{"formula": "intermetallic NbNiSn", "sg": "P63/mmc, hexagonal", "xc": "r²SCAN", "worst-axis ρ0λ [×10⁻¹⁶ Ω m²]": 24.4}
{"formula": "intermetallic CoNi2Pt", "sg": "I-4m2, tetragonal", "xc": "r²SCAN", "worst-axis ρ0λ [×10⁻¹⁶ Ω m²]": 8.26, "charge-current spin polarization Pj [%]": 51}
{"formula": "Nb2RuAu", "sg": "P4/mmm", "xc": "r²SCAN", "worst-axis ρ0λ [×10⁻¹⁶ Ω m²]": 15.7}
{"formula": "intermetallic MnRu3Al2", "sg": "Cmmm, orthorhombic", "xc": "r²SCAN", "worst-axis ρ0λ [×10⁻¹⁶ Ω m²]": 20.8, "charge-current spin polarization Pj [%]": -25}
{"formula": "TaNi8Rh6", "sg": "P-1", "xc": "r²SCAN", "worst-axis ρ0λ [×10⁻¹⁶ Ω m²]": 15.1, "charge-current spin polarization Pj [%]": -5}
{"formula": "Ti4AlC2Bi", "sg": "P-6m2, hexagonal", "xc": "r²SCAN", "worst-axis ρ0λ [×10⁻¹⁶ Ω m²]": 57.1}
{"formula": "calcium hafnium zirconium nitride (CaHf2Zr3N6)", "sg": "C2/m, monoclinic", "xc": "r²SCAN", "worst-axis ρ0λ [×10⁻¹⁶ Ω m²]": 19.0}
{"formula": "intermetallic NbCo3", "sg": "R-3m, rhombohedral", "xc": "r²SCAN", "worst-axis ρ0λ [×10⁻¹⁶ Ω m²]": 18.2, "charge-current spin polarization Pj [%]": -20}
{"formula": "intermetallic Sr2RhAu", "sg": "Amm2, orthorhombic", "xc": "r²SCAN", "worst-axis ρ0λ [×10⁻¹⁶ Ω m²]": 112}
{"formula": "mercury chromium iridium oxide (HgCrIrO6)", "sg": "C2, monoclinic", "xc": "r²SCAN", "worst-axis ρ0λ [×10⁻¹⁶ Ω m²]": 260}
{"formula": "yttrium rhodium gallium germanide (YRh2GaGe)", "sg": "I4mm, tetragonal", "xc": "r²SCAN", "worst-axis ρ0λ [×10⁻¹⁶ Ω m²]": 20.1}
{"formula": "intermetallic CaPd4AuSn2", "sg": "R-3m, rhombohedral", "xc": "r²SCAN", "worst-axis ρ0λ [×10⁻¹⁶ Ω m²]": 28.0}
{"formula": "Fe4Rh2Pd3", "sg": "P-3m1", "xc": "r²SCAN", "worst-axis ρ0λ [×10⁻¹⁶ Ω m²]": 13.4, "charge-current spin polarization Pj [%]": 80}
{"formula": "Sc4Mg5Pd2", "sg": "P2/m", "xc": "r²SCAN", "worst-axis ρ0λ [×10⁻¹⁶ Ω m²]": 22.5}
{"formula": "Sc2TeSe", "sg": "P63/mmc, hexagonal", "xc": "r²SCAN", "worst-axis ρ0λ [×10⁻¹⁶ Ω m²]": 66.0}
{"formula": "manganese palladium antimonide (MnPd4Sb)", "sg": "C2/m, monoclinic", "xc": "r²SCAN", "worst-axis ρ0λ [×10⁻¹⁶ Ω m²]": 17.7}
{"formula": "intermetallic Mn4Co3Ni", "sg": "P4/mmm, tetragonal", "xc": "r²SCAN", "worst-axis ρ0λ [×10⁻¹⁶ Ω m²]": 14.5, "charge-current spin polarization Pj [%]": 85}
{"formula": "Y6CTe5", "sg": "C2/m, monoclinic", "xc": "r²SCAN+rVV10", "worst-axis ρ0λ [×10⁻¹⁶ Ω m²]": 25.2}
{"formula": "intermetallic Mg2Rh2Zn3", "sg": "C2/m, monoclinic", "xc": "r²SCAN", "worst-axis ρ0λ [×10⁻¹⁶ Ω m²]": 22.3}
{"formula": "Ti2Ta3B6", "sg": "Cmmm", "xc": "r²SCAN", "worst-axis ρ0λ [×10⁻¹⁶ Ω m²]": 29.0}
{"formula": "intermetallic CaGa4", "sg": "I4/mmm, tetragonal", "xc": "r²SCAN", "worst-axis ρ0λ [×10⁻¹⁶ Ω m²]": 51.1}
{"formula": "Ti2Mn4Ge3C3", "sg": "C2/c", "xc": "r²SCAN", "worst-axis ρ0λ [×10⁻¹⁶ Ω m²]": 36.9}
{"formula": "intermetallic CaMgPt2Al2", "sg": "P-3m1, trigonal", "xc": "r²SCAN", "worst-axis ρ0λ [×10⁻¹⁶ Ω m²]": 18.2}
{"formula": "YRh4Sn6", "sg": "I-42m", "xc": "r²SCAN", "worst-axis ρ0λ [×10⁻¹⁶ Ω m²]": 31.9}